HSE06 on r2SCAN geometries run on InGaZnO4 in a low-density amorphous state at 5.24 g/cm³, Ga atom (neighbours O at 1.82, 1.85 and 1.89 Å; nearest metal Zn at 2.71 Å; 1.74 Å from the defect) with the most spin in its sphere at an O vacancy (charge +1; the missing O was bonded to 1 In, 1 Ga and 1 Zn; nearest metals Ga at 1.7 Å, In at 2.2 Å, Zn at 3.0 Å, Zn at 3.4 Å and Zn at 3.8 Å) (remark: not checked against measurements; a learned potential made the glass; this method's Ga and In couplings were 30 to 70% too small in two measured radicals; the isotropic part lacks core polarization; this form is never the stable one in HSE06) finished: isotropic ⁶⁹Ga hyperfine coupling = 1735 MHz, principal ⁶⁹Ga hyperfine value (smallest in size) = 1660 MHz, principal ⁶⁹Ga hyperfine value (middle in size) = 1664 MHz, principal ⁶⁹Ga hyperfine value (largest in size) = 1881 MHz